| compound | symmetry | method | result |
|---|---|---|---|
| ZnAl₂SnAs₄ | Pmn2₁ | r2SCAN | volume 24 Å³ per atom |
| La4Ti2W7O27 | P321 | r2SCAN | density 7.48 g/cm³; cohesive energy 6.75 eV/atom; states at Fermi level 0.246 per eV per atom |